Simulation summary

compound & symmetry & system & method & result \\
\hline
CdPbTeO6 & P312 & on the lattice of CdSnTeO6 & HSE06 & mean NN distance 1.983 Å; average of the 6 shortest interatomic distances from the Pb site 2.124 Å \\
cubic Zr₃Ga & Pm3̄n & on the lattice of Ti3Ga & r2SCAN & mean NN distance 2.603 Å; average of the 14 shortest interatomic distances from the Zr site 2.939 Å \\
trigonal Mg₂SeTe & P3m1 & +6.75% shear strain between [0001] and [1-100] & r2SCAN & mean NN distance 2.627 Å; distance from magnesium to the closest atom in its first coordination shell 2.573 Å; maximum distance from Mg to its first-shell neighbors 2.806 Å \\
monoclinic GaAlBiSb & Cc & +4.5% shear strain between [001] and [010] & r2SCAN & mean NN distance 2.677 Å; distance from bismuth to the closest atom in its first coordination shell 2.719 Å; maximum distance from Bi to its first-shell neighbors 2.772 Å \\
tetragonal CdZnSe₂ & P4̄m2 & +2% biaxial strain in the (001) plane, other dimensions held & r2SCAN & mean NN distance 2.550 Å; distance from selenium to the closest atom in its first coordination shell 2.509 Å; maximum distance from Se to its first-shell neighbors 2.673 Å \\
monoclinic YTaO₄ (yttrium tantalate) & P2/c & on the lattice of LaTaO4 & r2SCAN & mean NN distance 2.016 Å; average of the 8 shortest interatomic distances from the Y site 2.525 Å \\
orthorhombic PtBiTe & Pmn2₁ & +2.4% uniaxial strain along [001], other dimensions held & r2SCAN & mean NN distance 2.781 Å; distance from platinum to the closest atom in its first coordination shell 2.770 Å; maximum distance from Pt to its first-shell neighbors 2.831 Å \\
InGaSb2 & P-4m2 & +1.8% shear strain between [110] and [001] & r2SCAN & mean NN distance 2.725 Å; distance from antimony to the closest atom in its first coordination shell 2.678 Å; maximum distance from Sb to its first-shell neighbors 2.820 Å \\